Calculated properties

Bi2ScGaO6 [R3]; HSE06 hybrid DFT; mass per unit volume 8.01 g/cm3; E_compound − E_competing phases 58 meV per atom
GaAl3O6 [Pna21]; r2SCAN meta-GGA; mass per unit volume 4.45 g/cm3; E_compound − E_competing phases 19 meV per atom; E_coh per atom 6.05 eV atom⁻¹
CsInBr3 [P21/c]; r2SCAN+rVV10; mass per unit volume 4.00 g/cm3; E_compound − E_competing phases 43 meV per atom; E_coh per atom 2.97 eV atom⁻¹
Ba2SnSi2O8 [P4bm]; r2SCAN meta-GGA; mass per unit volume 4.91 g/cm3; E_compound − E_competing phases 52 meV per atom; E_coh per atom 5.90 eV atom⁻¹